DFT results

[optB88-vdW] tin tetrachloride (SnCl4) [P2/c] (remark: doubtful): hole effective mass (harmonic mean over directions) = 1.524 mₑ